HSE06 ΔSCF on r²SCAN+rVV10 geometries run on fluorinated wurtzite-phase ZnO(10-10) carrying 11.9 F/nm², surface Zn atom (bonded to O and 2 F, and to N of the adsorbate; 0.2 Å below the adsorbate-free surface's top heavy atom) beside intact adsorbed pyridine, coverage 0.75 per nm² (remark: its lab check passed, but had no case like this; the surface is metastable, as it has a lower form; a bond of the surface opens) finished: Zn 2p3/2 binding energy shift relative to the substrate peak = 0.42 eV
r²SCAN ΔSCF on r²SCAN+rVV10 geometries run on bare zinc-blende ZnS(110), surface Zn atom (bonded to 3 S, and to Cl of the adsorbate; level with the adsorbate-free surface's top heavy atom) beside reacted SiCl4 (split into Cl3Si (on S and Zn) and Cl (on Zn)), coverage 0.82 per nm² (remark: its lab check passed, but had no case like this; other products may be lower) finished: Zn 2p3/2 binding energy shift relative to the substrate peak = -0.01 eV, Zn 2p3/2 XPS shift due to initial-state effects, measured from the substrate's own peak = -0.31 eV, final-state (screening) contribution to the Zn 2p3/2 binding energy shift from the substrate line = 0.30 eV